compound	system	functional	remark	log10 of the forward rate coefficient in s⁻¹ at 200 °C	log10 of the forward rate coefficient in s⁻¹ at 300 °C	log10 of the forward rate coefficient in s⁻¹ at 400 °C	log10 of the reverse rate constant in s⁻¹ at 300 °C, per site at unit coverages
the reaction BH3* → BH2* + H* on Mo(110) precovered with 10.7 F per nm²	1.12 nm² cell	harmonic transition-state theory on rev-vdW-DF2	this method missed its lab check on clean surfaces' barriers; the layer rearranges into a higher form than its reference, and a lower one may exist; the layer has a lower arrangement that the search missed	12.0	12.2	12.4	9.0
the reaction N2H4* → NH2NH* + H* on Ru(0001) precovered with 11.8 O per nm²	1.02 nm² cell	harmonic transition-state theory on rev-vdW-DF2	this method missed its lab check on clean surfaces' barriers	-0.4	2.0	3.7	2.8